We ran PBE on a Ta dopant on a Zr site (Ta_Zr) in HfZr2Ti2N5 (space group No. 12) (dopant: Ta, 16.7%) and found that its a is 9.941 Å, its b-axis length is 4.451 Å, its unit-cell parameter c is 7.031 Å, its average of the 6 shortest interatomic distances from the doping site is 2.207 Å and its relative variation of the volume per atom is -0.919 %.